DFT results

With r2SCAN, we obtain for Sn at a Ni site of the [11̄0] Σ9 (221) symmetric tilt grain boundary in NiAl with the CsCl structure (one solute atom per 0.74 nm²) (remark: not checked against measurements) a lowest segregation energy, referenced to a substitutional site in bulk NiAl (negative values favour segregation) of -1.95 eV.